First-principles data

PBE predicts that the (001) surface of C49 TiSi2 in Cmcm (12.5 Å film) has a vacuum work function of 4.41 eV. In the lab, TiSi2 (Fddd) shows a work function of 3.95 eV.

PBE+D3(BJ) gives a sheet of monoclinic BiTaSe$_{4}$ in P2/m, no. 10 (1 layer thick) a ⟨d$_{NN}$⟩ of 2.642 Å, a thickness t measured between outermost atomic centres of 3.228 Å, a cell parameter a of 3.751 Å and a b-axis length of 6.940 Å.

HSE06@PBE gives trigonal CaGaGeH(11$\bar{2}$0) surface in P3m1, no. 156 (8.3-Å-thick slab) an ionization potential (IP) of 4.30 eV.

PBE predicts that monoclinic Ti$_{2}$CSi(100) surface in P2$_{1}$/m, no. 11 (4.7-Å-thick slab) has a surface formation energy of 1.32 J/m^2.

LDA gives tetragonal SrHfBiSb$_{5}$ in P4/mmm, no. 123 a formation energy of -0.25 eV per atom.

r2SCAN gives a (0001) film of Fe3Sn (about 8 Å thick, with Si for the outermost Sn) a vacuum work function of 4.65 eV.

r2SCAN predicts that a substitutional Sc impurity at the Ca site (Sc$_\text{Ca}$) in tetragonal CaPtSi$_{3}$ in I4mm, no. 107 (1 in every 5 substituted) has a DOS near E$_{F}$ (about ±0.4 eV) of 0.273 states/eV per atom.

PBEsol gives orthorhombic W$_{2}$CoB$_{2}$(100) surface in Immm, no. 71 (4.7-Å-thick slab) a calculated E$_{g}$ of 0.00 eV.

PBE+rVV10L predicts that the (100) surface of ZrFePdSi2 in I-4m2 (5.8 Å film) (remark: doubtful) has a DOS near E$_{F}$ (about ±0.2 eV) of 0.915 states/eV per atom.

PBE+D3(BJ) predicts that tetragonal Na$_{4}$MgTe$_{2}$BrCl in I4mm, no. 107 has a B$_{0}$ of 29 GPa.

PBE0@PBE gives a sheet of trigonal Ge$_{2}$Bi$_{2}$Se$_{5}$ in P$\bar{3}$m1, no. 164 (1 layer thick) a calculated smallest valence-to-conduction band gap at the same k-point of 1.645 eV.

MACE-MPA-0 (machine-learned potential) gives monoclinic Nb$_{4}$TaVC$_{2}$N$_{4}$ in Cm, no. 8 a V/N of 10.8 Å³/atom.

LDA predicts that zinc-blende AlP(110) surface in F$\bar{4}$3m, no. 216 (5.8-Å-thick slab) has an ionization potential (IP) of 5.73 eV.

LDA predicts that tetragonal PdZnAl$_{4}$(100) surface in I422, no. 97 (6.2-Å-thick slab) (remark: doubtful: it includes the strain energy of another functional's geometry) has a surface formation energy of 1.27 J/m^2.

PBEsol predicts that Pd3PtGe4 in Pm has a V/N of 15.9 Å³/atom.

LDA predicts that monoclinic Co$_{2}$NiCu in C2/m, no. 12 (remark: doubtful: it includes the strain energy of another functional's geometry) has an energy relative to the composition-weighted average of Ni$_{3}$Cu and Co$_{3}$Cu in their R$\bar{3}$m forms of 23.26 meV per atom.

r2SCAN predicts that a substitutional Sb impurity at the Sn site (Sb$_\text{Sn}$) in cubic SnC$_{7}$ in P$\bar{4}$3m, no. 215 (1 in every 4 substituted) has a calculated widest DOS gap near the Fermi level E$_{F}$ of 1.045 eV and a calculated HOMO-LUMO gap of 0.000 eV.

PBEsol gives a neutral Na antisite on the Ti site (Na$_\text{Ti}$) in tetragonal Na$_{2}$Ti$_{2}$Sb$_{2}$O in I4/mmm, no. 139 (35-atom supercell) a mean outward relaxation of the nearest neighbours around the defect of 0.114 Å and a displacement d$_{max}$ of the most displaced host atom of 0.134 Å.

HSE06@PBE gives a neutral P antisite on the Al site (P$_\text{Al}$) (next to 3 P and 1 Sb) in rhombohedral ordered AlP$_{0.5}$Sb$_{0.5}$ in R3m, no. 160 (28-atom supercell) a calculated widest DOS gap near the Fermi level E$_{F}$ of 0.979 eV and a calculated HOMO-LUMO gap of 0.979 eV.

PBE+D3(BJ) gives a sheet of rhombohedral Zn$_{2}$PI in R3m, no. 160 (N = 3 layers) an electron effective mass of 0.18 m0.

PET-OMat-S (machine-learned potential) predicts that orthorhombic Li$_{2}$SrPbN$_{2}$ in Fmmm, no. 69 has a formation energy of -0.21 eV per atom.

PET-OMat-S (machine-learned potential) predicts that S substituting for C (site 2 of 2) in Hf4C3N in R-3m (1 in 12) has a substitution energy E$_{sub}$ of 0.05 eV.

PBEsol predicts that a substitutional Se impurity at the Br site (Se$_\text{Br}$) in a sheet of LiO$_{4}$Br (1 in every 4 substituted) has an EA of 8.21 eV.

PBEsol predicts that the (001) surface of Hf2Ti3N5 in Immm (22.9 Å film) has a vacuum work function of 3.62 eV.